Formula & Case & Method & Remark & Result \\
\hline
mono-Cl-terminated Si(100)-(2×1) (one Cl bonded to each dimer atom) & etch step (*Si)2(*SiCl)Si• + IF5(g) → (*Si)2(*SiCl)SiF + IF4(g) (the dangling bond taking F from IF5), A = 1.18 nm² per surface cell & transition-state theory on HSE06-D3(BJ)//r2SCAN+rVV10 & this method missed its lab check on barriers; semilocal DFT tends to lower or remove radicals' barriers & log10(rate/s⁻¹) per free site, from the gas at 1 Torr and 25 °C 3.5; log10(rate/s⁻¹) per free site, from the gas at 1 Torr and 250 °C 3.0; log10(rate/s⁻¹) per free site, from the gas at 1 Torr and 600 °C 2.9; base-10 logarithm of the forward rate constant in s⁻¹ at 25 °C, with the adsorbed state as the initial state 10.5; base-10 logarithm of the forward rate constant in s⁻¹ at 250 °C, with the adsorbed state as the initial state 11.7 \\
α-cristobalite SiO2(101) with 4.9 F per nm² & ligand transfer F* + AlCl3 → Cl* + AlFCl2, which hands Cl to a top Si atom (originally bonded to 3 O and 1 F), 1.63 nm² cell & transition-state theory on ωB97M-V//r2SCAN+rVV10 with a CCSD(T) cluster correction & r2SCAN+rVV10 missed its lab check on barriers; a higher saddle may lie on the way; the products lie above the transition state & log10(rate/s⁻¹) per free site, from the gas at 1 Torr and 150 °C -4.1; log10(rate/s⁻¹) per free site, from the gas at 1 Torr and 250 °C -3.2; log10(rate/s⁻¹) per free site, from the gas at 1 Torr and 350 °C -2.5; base-10 logarithm of the forward rate constant in s⁻¹ at 150 °C, with the adsorbed state as the initial state 0.3; base-10 logarithm of the forward rate constant in s⁻¹ at 250 °C, with the adsorbed state as the initial state 2.5; base-10 logarithm of the forward rate constant in s⁻¹ at 350 °C, with the adsorbed state as the initial state 4.0 \\